Simulation summary

clean (100) surface of TiN, reaction Ru(tmm)(CO)3 → Ru(tmm)(CO)2* + CO* (Ru(tmm)(CO)3 = tricarbonyl(trimethylenemethane)ruthenium) at a full inhibitor layer of 1,2-ethanedithiol (bound by ethanedithiol → C2H5S2* + ½ H2; 3.4 per nm²), less one molecule per cell,, 1.78 nm² cell
functional: r2SCAN+rVV10
remark: not checked against measurements; other bonds change too; the reference layer relaxed to a lower form
energy of the adsorbed products relative to the separated reactants: 0.26 eV

clean Cu(111) surface, reaction Al(iBu)3 → C12H26Al* + H* (by C-H scission; Al(iBu)3 = triisobutylaluminium) at a full inhibitor layer of aniline (bound by aniline → C6H6N* + ½ H2; 5.4 per nm²), 1.48 nm² cell, gas at 10 Pa
functional: transition-state theory on rev-vdW-DF2//r2SCAN+rVV10
remark: not checked against measurements; a surface atom is drawn up, over an unknown barrier; an unconfirmed saddle; other bonds change too; with estimated vibrations
log10 of the rate constant of the reverse reaction in s⁻¹ at 250 °C: 6.4

a-Al2O3 at 7.2 OH nm⁻² with surface-bound O-Mo(PhEt)(PhEt·H)* from the bis(ethylbenzene)molybdenum + O-H* step that moves H onto a PhEt ring, H2 adsorbed, 2.22 nm² cell, gas at 10 Pa
functional: transition-state theory on HSE06-D3(BJ)//r2SCAN+rVV10
remark: not checked against measurements; one patch of a glass that a learned potential made; the slab has a lower form
log10 θeq of the intact molecule at 250 °C, neglecting reactions: -7.3

clean W(110) surface, reaction HfCp2Me2 → Hf(C5H5)2Me* + Me* (HfCp2Me2 = bis(cyclopentadienyl)dimethylhafnium) at a full inhibitor layer of butanethiol (bound by BuSH → C4H9S* + ½ H2; 6.1 per nm²), 1.48 nm² cell, gas at 10 Pa
functional: transition-state theory on rev-vdW-DF2//r2SCAN+rVV10
remark: not checked against measurements; a surface atom is drawn up, over an unknown barrier; from a constrained structure, not a true saddle; with estimated vibrations
lg(k/s⁻¹) for the reaction starting from the adsorbed state, 250 °C: -69.5

clean Ru(0001) surface, bis(cyclopentadienyl)cobalt adsorbed on a full inhibitor layer of butanethiol (bound by BuSH → C4H9S* + ½ H2; 5.7 per nm²), less one molecule per cell,, 1.57 nm² cell
functional: transition-state theory on rev-vdW-DF2//r2SCAN+rVV10
remark: not checked against measurements; with estimated vibrations
150 °C rate constant for desorption as the intact molecule, as log10(k/s⁻¹): 12.3

β-Si3N4(0001) covered with Cl (6.0 nm⁻²) and NH (6.0 nm⁻²), tetrakis(ethylmethylamido)hafnium adsorbed, 1.50 nm² cell, gas at 10 Pa
functional: transition-state theory on ωB97M-V//r2SCAN+rVV10
remark: not checked against measurements
log10 θeq of the intact molecule at 250 °C, neglecting reactions: -8.2

a-HfO2 with an OH site density of 6.7 sites/nm², reaction O-H* + InMe3 → O-InMe2* + CH4 (InMe3 = trimethylindium) at a full inhibitor layer of butanethiol (bound by BuSH + OH* → C4H9S* + H2O; 3.3 per nm²), less one molecule per cell,, 1.19 nm² cell, gas at 10 Pa
functional: transition-state theory on optB88-vdW//r2SCAN+rVV10
remark: not checked against measurements; one patch of a glass that a learned potential made; with estimated vibrations
log10 of net reaction events per site per second at 150 °C, disregarding competing reactions: 2.6
log10 of net reaction events per site per second at 250 °C, disregarding competing reactions: 1.8
log10 of net reaction events per site per second at 350 °C, disregarding competing reactions: 1.2

OH-terminated a-MoO3 (4.1 OH/nm²) as a model for molybdenum native oxide, reaction Ru(tmm)(CO)3 → Ru(tmm)(CO)2* + CO (Ru(tmm)(CO)3 = tricarbonyl(trimethylenemethane)ruthenium) at a full inhibitor layer of bis(dimethylamino)dimethylsilane (bound by SiMe2(NMe2)2 + H* → SiC4H12N* + C2H7N; 2.0 per nm²), less one molecule per cell,, 1.46 nm² cell, gas at 10 Pa
functional: transition-state theory on rev-vdW-DF2//r2SCAN+rVV10
remark: not checked against measurements; an unconfirmed saddle; one patch of a glass that a learned potential made; with estimated vibrations
lg(k/s⁻¹) for the reaction starting from the adsorbed state, 250 °C: -3.6

Si(100)-(2×1), with one Cl on each dimer atom, (cyclopentadienyl)tris(dimethylamido)hafnium adsorbed, 1.18 nm² cell, gas at 10 Pa
functional: transition-state theory on optB88-vdW//r2SCAN+rVV10
remark: not checked against measurements; an electron probably moves on adsorption
log10 θeq of the intact molecule at 250 °C, neglecting reactions: -7.9

disordered RuO2 layer on Ru(0001), with 3.8 OH per nm² (a model of ruthenium's native oxide), MoCl5 adsorbed on a full inhibitor layer of aniline (bound by aniline + OH* → C6H6N* + H2O; 3.8 per nm²), less one molecule per cell,, 1.57 nm² cell
functional: transition-state theory on optB88-vdW//r2SCAN+rVV10
remark: not checked against measurements; its electronic state is in doubt; one patch of a glass that a learned potential made; with estimated vibrations
Arrhenius activation energy of molecular desorption at 400 °C: 1.44 eV
250 °C rate constant for desorption as the intact molecule, as log10(k/s⁻¹): 5.1
400 °C rate constant for desorption as the intact molecule, as log10(k/s⁻¹): 8.2
550 °C rate constant for desorption as the intact molecule, as log10(k/s⁻¹): 10.2

GaN(0001) with 0.75 ML OH + 0.25 ML H2O on the surface Ga atoms, inhibitor layer of aniline (bound by aniline + OH* → C6H6N* + H2O), 1.05 nm² cell
functional: HSE06-D3(BJ)//r2SCAN+rVV10
remark: r2SCAN+rVV10 missed its lab check on layers' densities and losses; sensitive to the site; some protons have moved; the slab has a lower form; this layer may not form
coverage-dependent reaction energy per added molecule (0 to 1 molecules per nm²): -0.06 eV

amorphous SiO2 with 4.1 OH per nm² after the reaction O-H* + CoCp(CO)2 → O-Co(CO)2* + CpH, reaction Co(CO)2* + H2 → Co(CO)(H2)* + CO, 1.45 nm² cell, gas at 10 Pa
functional: transition-state theory on HSE06-D3(BJ)//r2SCAN+rVV10
remark: not checked against measurements; one patch of a glass that a learned potential made; the precursor's own reaction is doubtful; the slab has a lower form
Ea,des of the gaseous product at 250 °C (Arrhenius): 0.16 eV
log10 k_des (k_des in s⁻¹) for the gaseous product at 250 °C: 12.8

clean Mo(110) surface, reaction [C4H9S]* + AlCl3 → Cl* + [C4H9S]AlCl2* at a full inhibitor layer of butanethiol (bound by BuSH → C4H9S* + ½ H2; 5.9 per nm²), less one molecule per cell,, 1.54 nm² cell
functional: optB88-vdW//r2SCAN+rVV10
remark: not checked against measurements; the top may be a constrained point on the way into the layer
transition-state energy relative to the separated reactants: -0.13 eV

a-TiO2 with an OH site density of 4.1 sites/nm², reaction Ru(cymene)(chd) → Ru(cymene)* + chd (Ru(cymene)(chd) = (1,3-cyclohexadiene)(p-cymene)ruthenium), 1.46 nm² cell, gas at 10 Pa
functional: transition-state theory on r2SCAN+rVV10
remark: this method missed its lab check on sticking probabilities; a higher saddle may lie on the way; a lower path may exist; a spin crossing wasn't calculated; one patch of a glass that a learned potential made; the saddle covers only part of the step
log10 of net reaction events per site per second at 150 °C, disregarding competing reactions: -7.2
log10 of net reaction events per site per second at 250 °C, disregarding competing reactions: -5.9
log10 of net reaction events per site per second at 350 °C, disregarding competing reactions: -5.0
log10 of net reaction events per site per second at 450 °C, disregarding competing reactions: -4.4

clean Co(0001) surface, reaction C6H17N2Si* → CH2* + C5H15N2Si* at a full inhibitor layer of bis(dimethylamino)dimethylsilane (bound by SiMe2(NMe2)2 → SiC6H17N2* + ½ H2; 0.7 per nm²), 1.47 nm² cell
functional: r2SCAN+rVV10
Bader charge of the reacting Si atom at the transition state: 2.50 e
Bader charge of the reacting C atom at the transition state: -0.77 e

Si0.5Ge0.5(100) with OH on each dimer's Si and H on its Ge, on alternate sides of the row, reaction MoCl5 → MoCl4* + Cl* (opening one of the surface's Si-Ge bonds), 1.22 nm² cell
functional: r2SCAN+rVV10
remark: this method missed its lab check on barriers; one random arrangement of the alloy
activation barrier from the adsorbed state: 1.06 eV
transition-state energy relative to the separated reactants: -0.60 eV

rutile SnO2(110) with 4.7 nm⁻² terminal OH and 4.7 nm⁻² bridging OH, tricarbonyl(trimethylenemethane)ruthenium adsorbed, 1.29 nm² cell
functional: optB88-vdW//r2SCAN+rVV10
remark: not checked against measurements; sensitive to the slab's thickness
ΔE_ads for the molecularly adsorbed state (negative = stable): -0.64 eV

wurtzite CoO(0001) with 5.7 bridging OH per nm² (a model of cobalt's native oxide), inhibitor layer of bis(dimethylamino)dimethylsilane (bound by SiMe2(NMe2)2 + H* → SiC4H12N* + C2H7N), 1.40 nm² cell
functional: rev-vdW-DF2//r2SCAN+rVV10
remark: r2SCAN+rVV10 missed its lab check on layers' densities and losses; this form may be reached only by further steps; this method nearly closes the oxide's gap
saturation uptake per unit area, until sites run out or further molecules gain over 0.5 eV less than the first: 2.8 molecules per nm²

hydroxylated w-ZnO(0001) with 5.6 bridging OH nm⁻², bis(ethylcyclopentadienyl)ruthenium adsorbed on a full inhibitor layer of aniline (bound by aniline + OH* → C6H6N* + H2O; 4.9 per nm²), less one molecule per cell,, 1.44 nm² cell
functional: HSE06-D3(BJ)//r2SCAN+rVV10
remark: not checked against measurements; the polar slab has an unscreened field
ΔE_ads for the molecularly adsorbed state (negative = stable): -0.76 eV